Simulation summary

Formula & Space group & Method & Result \\
\hline
kotoite-type magnesium orthoborate & - & r2SCAN & electron mass (along b) 0.37 m_e; electron mass (along c) 0.52 m_e; electron mass (along a) 0.53 m_e \\
WLa2O6 & P212121, no. 19 & r2SCAN & electron mass (along b) 2.2 m_e; electron mass (along a) 3.5 m_e; electron mass (along c) 6.7 m_e \\
ZrPr3K3S8 & R-3m, no. 166 & r2SCAN+rVV10 & electron mass (in the ab plane) 0.51 m_e; electron mass (along c) 1.9 m_e \\
PdCa2O3 & Immm, no. 71 & r2SCAN & electron mass (along b) 0.19 m_e; electron mass (along c) 2.2 m_e; electron mass (along a) 6.6 m_e \\
PdSe & P42/mbc & r2SCAN & electron mass (in the ab plane) 0.26 m_e; electron mass (along c) 0.38 m_e \\
SnRhS & P21/c, no. 14 & r2SCAN & electron mass (at 3° from c) 1.7 m_e; electron mass (across that direction) 2.6 m_e \\
In4K3Br8 & C2/m, no. 12 & r2SCAN+rVV10 & electron mass (at 10° from the normal to the ab plane) 4.2 m_e; electron mass (along b) 4.2 m_e; electron mass (at 10° from a) 6.3 m_e \\
DyTeI & Pmmn, no. 59 & r2SCAN+rVV10 & electron mass (along a) 0.57 m_e; electron mass (along b) 0.63 m_e; electron mass (along c) 1.1 m_e \\
Sn2Ba3S7 & P21/c, no. 14 & r2SCAN+rVV10 & electron mass (along b) 0.83 m_e; electron mass (at 2° from a) 1.2 m_e; electron mass (at 2° from the normal to the ab plane) 4.8 m_e \\
KAl2O6P & C2/c, no. 15 & r2SCAN & electron mass (at 2° from c) 0.47 m_e; electron mass (along b) 0.48 m_e; electron mass (at 2° from the normal to the bc plane) 0.51 m_e \\
VAlKBr6 & P-31c, no. 163 & r2SCAN+U+rVV10 & electron mass (in the ab plane) 0.70 m_e; electron mass (along c) 0.87 m_e \\
CuBF5 & C2/c, no. 15 & r2SCAN & electron mass (at 17° from c) 11 m_e; electron mass (along b) 19 m_e; electron mass (at 17° from the normal to the bc plane) 34 m_e \\
UIn3Br2Cl6 & C2/m, no. 12 & r2SCAN+U & electron mass (at 11° from [10−1]) 0.35 m_e; electron mass (along b) 0.76 m_e; electron mass (at 32° from the normal to the ab plane) 5.1 m_e \\
CaTlSbI6 & P312, no. 149 & r2SCAN+rVV10 & electron mass (in the ab plane) 0.93 m_e; electron mass (along c) 0.47 m_e \\
RuPS & P21, no. 4 & r2SCAN & electron mass (at 6° from the normal to the bc plane) 0.89 m_e; electron mass (along b) 3.4 m_e; electron mass (at 6° from c) 4.5 m_e \\
SnMgK2S4 & I-4, no. 82 & r2SCAN+rVV10 & electron mass (in the ab plane) 0.46 m_e; electron mass (along c) 0.49 m_e \\
PtLa2O2 & I4/mmm, no. 139 & r2SCAN & electron mass (in the ab plane) 0.39 m_e; electron mass (along c) 11 m_e \\
Ba2Pd(OH)6 & P21/c & r2SCAN & electron mass (at 16° from c) 3.3 m_e; electron mass (along b) 8.9 m_e; electron mass (at 16° from the normal to the bc plane) 17 m_e \\
Np2CrCl8 & C2/m, no. 12 & r2SCAN+U+rVV10 & electron mass (along b) 22 m_e; electron mass (at 4° from c) 27 m_e; electron mass (at 4° from the normal to the bc plane) 43 m_e \\
CoAl3O6 & R3 & r2SCAN+U & electron mass (in the ab plane) 4.9 m_e; electron mass (along c) 4.9 m_e \\
BaMn2Se3 & Cmcm & r2SCAN+rVV10 & electron mass (along a) 0.52 m_e; electron mass (along c) 1.1 m_e; electron mass (along b) 1.2 m_e \\
Sr2Sb & P4/nmm, no. 129 & r2SCAN+rVV10 & electron mass (in the ab plane) 0.78 m_e; electron mass (along c) 0.49 m_e \\
AuCsTe & Pmma, no. 51 & r2SCAN+rVV10 & electron mass (along a) 0.18 m_e; electron mass (along b) 0.62 m_e; electron mass (along c) 0.79 m_e \\
RbAtBr4 & C2/c, no. 15 & r2SCAN+rVV10 & electron mass (at 3° from the normal to the bc plane) 1.5 m_e; electron mass (along b) 2.0 m_e; electron mass (at 3° from c) 3.4 m_e \\